Compound	Space group	Method	Result	observed
triclinic Bi4Ge5OsO18	P1, No. 1	r²SCANh	formation energy -1.49 eV per atom	-
tetragonal Al2Ru2YB	P4/mmm, No. 123	DFT-r2SCAN	shear modulus 100 GPa; Young's modulus 247 GPa	-
orthorhombic NiVB	Pnma, No. 62	DFT-r2SCAN	bulk modulus 280 GPa	-
2H-SiC	P63mc	r²SCANh	formation energy -0.31 eV per atom	SiC (phase not stated): formation enthalpy -15 kcal/mol, or -0.325 eV/atom (298 K)